DFT results

gas-phase reaction Se(NHMe)2 → Se(NHMe) + NHMe by a collision-limit estimate on ωB97M-V//PBE0-D3(BJ) (remark: not checked against measurements) -> log₁₀ of the upper-bound high-pressure-limit rate coefficient in s⁻¹ at 200 °C -3.1, log₁₀ of the upper-bound high-pressure-limit rate coefficient in s⁻¹ at 300 °C 0.8, log₁₀ of the upper-bound high-pressure-limit rate coefficient in s⁻¹ at 400 °C 3.6
gas-phase reaction Ge(NMe2)2(OiPr)2 → Ge(NMe2)2(OiPr) + OiPr by a collision-limit estimate on ωB97M-V//PBE0-D3(BJ) (remark: not checked against measurements) -> log₁₀ of the upper-bound high-pressure-limit rate coefficient in s⁻¹ at 200 °C -21.9, log₁₀ of the upper-bound high-pressure-limit rate coefficient in s⁻¹ at 300 °C -14.3, log₁₀ of the upper-bound high-pressure-limit rate coefficient in s⁻¹ at 400 °C -9.1
gas-phase reaction SiEtCl3 → SiCl3 + Et by a collision-limit estimate on PBE0-D3(BJ) (remark: not checked against measurements) -> log₁₀ of the upper-bound high-pressure-limit rate coefficient in s⁻¹ at 200 °C -20.1, log₁₀ of the upper-bound high-pressure-limit rate coefficient in s⁻¹ at 300 °C -13.1, log₁₀ of the upper-bound high-pressure-limit rate coefficient in s⁻¹ at 400 °C -8.3
gas-phase reaction ZrCl4(NMe3) → ZrCl4 + NMe3 by a collision-limit estimate on ωB97M-V//PBE0-D3(BJ) (remark: not checked against measurements) -> log₁₀ of the upper-bound high-pressure-limit rate coefficient in s⁻¹ at 200 °C 7.4, log₁₀ of the upper-bound high-pressure-limit rate coefficient in s⁻¹ at 300 °C 9.4, log₁₀ of the upper-bound high-pressure-limit rate coefficient in s⁻¹ at 400 °C 10.7
the gas-phase reaction TeH(NCO) → TeH + NCO by a collision-limit estimate on ωB97M-V//PBE0-D3(BJ) (remark: not checked against measurements; spin-orbit coupling is treated only roughly) -> log₁₀ of the upper-bound high-pressure-limit rate coefficient in s⁻¹ at 200 °C -8.8, log₁₀ of the upper-bound high-pressure-limit rate coefficient in s⁻¹ at 300 °C -4.3, log₁₀ of the upper-bound high-pressure-limit rate coefficient in s⁻¹ at 400 °C -1.2
gas-phase reaction Zn(NMe2) → Zn + NMe2 by a collision-limit estimate on ωB97M(2)//PBE0-D3(BJ) (remark: not checked against measurements) -> log₁₀ of the upper-bound high-pressure-limit rate coefficient in s⁻¹ at 200 °C 10.4, log₁₀ of the upper-bound high-pressure-limit rate coefficient in s⁻¹ at 300 °C 11.2, log₁₀ of the upper-bound high-pressure-limit rate coefficient in s⁻¹ at 400 °C 11.9
the gas-phase reaction GeH3(OEt) → GeH2(OEt) + H by a collision-limit estimate on PBE0-D3(BJ) (remark: not checked against measurements) -> log₁₀ of the upper-bound high-pressure-limit rate coefficient in s⁻¹ at 200 °C -19.7, log₁₀ of the upper-bound high-pressure-limit rate coefficient in s⁻¹ at 300 °C -13.3, log₁₀ of the upper-bound high-pressure-limit rate coefficient in s⁻¹ at 400 °C -8.7
gas-phase reaction ReO3F → ReO3 + F by a collision-limit estimate on ωB97M(2)//PBE0-D3(BJ) (remark: not checked against measurements) -> log₁₀ of the upper-bound high-pressure-limit rate coefficient in s⁻¹ at 200 °C -39.9, log₁₀ of the upper-bound high-pressure-limit rate coefficient in s⁻¹ at 300 °C -29.8, log₁₀ of the upper-bound high-pressure-limit rate coefficient in s⁻¹ at 400 °C -22.8